DFT results

Task: estimate the B2GP-PLYP-D3(BJ)//ωB97X-D3(BJ) result for gas-phase negative ion formation via e⁻ + AlHI → AlH + I⁻ (remark: not checked against measurements).
Answer: reaction threshold energy from thermochemistry at 0 K -0.66 eV

Task: estimate the B3LYP-D4/C-PCM result for the second transition state in the aqueous cleavage of the Si-O bond of Si(OH)3-OAl(OH)2(H2O) (a cluster model of a silicate of Al) by H3PO4 (3 further explicit waters, etchant at 1 mol/L, associative path; at this point: H transfer).
Answer: length of the Si–O bond to the leaving group 1.684 angstrom and absolute value of the imaginary frequency 582 cm⁻¹

Task: estimate the PBEsol ΔSCF on r2SCAN+rVV10 geometries result for a Cl atom (bonded to Si of the surface) of reacted ClF3 (split into Cl (on Si) and 3 × F (on Si)) on Si₀.₅Ge₀.₅(100)(2×1) surface with one hydrogen atom bonded to each end of every dimer (coverage 0.82 per nm²) (remark: not checked against measurements; one random arrangement of the alloy; other products may be lower).
Answer: Cl 2p3/2 chemical shift referenced to the chlorine atom bonded to 3 F in the free ClF₃ molecule -8.85 eV

Task: estimate the r²SCAN result for Ta (Im-3m) (under a constant hydrostatic tension of 2 GPa, in tension along [100], other stresses relaxed, stress and strain counted from the hydrostatic state).
Answer: transverse strain along [010] at 15% tensile strain -4.9 %, transverse strain along [010] at 16.4% tensile strain -5.4 %, transverse strain along [010] at 17.5% tensile strain -5.7 %, transverse strain along [010] at 18.1% tensile strain -6.0 %, transverse strain along [010] at 18.8% tensile strain -6.2 % and transverse strain along [010] at 20% tensile strain -6.7 %

Task: estimate the CCSD(T)//ωB97X-D3(BJ) result for the gas-phase dissociative ionization e⁻ + MnF3 → MnF2⁺ + F + 2 e⁻ (remark: not checked against measurements).
Answer: reaction threshold energy from thermochemistry at 0 K 14.39 eV

Task: estimate the LC-ωPBE-D3(BJ)/SMD//B3LYP-D4 result for the aqueous process yielding P(O)(OH)₂(OGa(OH)₂(H₂O)) + PH₃ from H₃PO₄ + Ga(OH)₂(PH₂)(H₂O) (undissociated molecules at 1 mol/L in pure water, no explicit solvent) (remark: checked against only a few measurements).
Answer: free-energy change ΔG from reactants to products at 25 °C -55.5 kJ/mol

Task: estimate the harmonic transition-state theory on rev-vdW-DF2 result for the reaction Ru(cyclo[C(CHCH3)CHCHCHCHCH])(CH2CHCHCH2)* → Ru(CH2CHCHCH2)* + cyclo[C(CHCH3)CHCHCHCHCH]* on Ru(0001) (remark: this method missed its lab check on barriers; the saddle has no imaginary mode on a rigid slab; the barrier may be too low, as DFT didn't follow the whole path).
Answer: log10 kf(200 °C) in s⁻¹ 8.2, log10 kf(300 °C) in s⁻¹ 9.1, log10 kf(400 °C) in s⁻¹ 9.7 and log10 of the site-normalized backward rate constant in s⁻¹ at unit coverages, 300 °C 5.8

Q: What does HSE06 on r2SCAN geometries give for the O primary knock-on atom (PKA) in Al₂O₃ (corundum structure, bonded to 4 Al, 190-atom cell at 0 K, kicked along [-0.77 -0.23 1 0.05], 53° from pointing at a bonded neighbour, on a line that passes 0.6 Å from the O atom 2.5 Å ahead, one trajectory after a recoil of 24.8 eV) (remark: not checked against measurements)?
A: The max. PE over trajectory frames (perfect lattice taken as zero) is 19.94 eV.

Task: estimate the HSE result for an O monovacancy adjacent to H at an interstitial site (V(O)–Hᵢ) in monoclinic ZrO₂ (#14) (charge -2, spin 1/2, on the O site with 4 Zr at a mean 2.21 Å, about C1 symmetry, nucleus: Zr with 1 H at 2.07 Å and 6 O at 2.07 to 2.31 Å, 3.27 Å from the atom with the most spin) (remark: hardly checked against measurements for such a metal; the orbital term is left out, and may be large; the isotropic part lacks core polarization).
Answer: Zr-91 spin-dipolar hyperfine constant A_dip (A∥ = A_iso + 2A_dip) 4.27 MHz

Q: What does r2SCAN-D4//ωB97X-D3(BJ) give for gas-phase negative ion formation via e⁻ + InH₂(AsH₃) → InH(AsH₃) + H⁻ (remark: not checked against measurements)?
A: The reaction threshold energy from thermochemistry at 0 K is 0.98 eV.

Q: What does r²SCAN give for the Σ7 (321)[-111] symmetric tilt grain boundary in fluorite CoSi2 (remark: not checked against measurements; may include another fault beside the boundary; a lower structure may exist)?
A: The W_sep (work of separation) is 2.52 J m-2.

Q: What does r2SCAN ΔSCF on r2SCAN+rVV10 geometries give for a C atom (in C2H5S; bonded to 3 H and C) of reacted EtSH (split into C2H5S (on Ru) and H (on Ru)) on bare RuAl(110) (coverage 1.00 per nm²) (remark: its lab check passed, but had no case like this; other products may be lower)?
A: The binding energy Eb of the carbon 1s level with respect to the Fermi energy after calibration to one experimental line is 284.78 eV.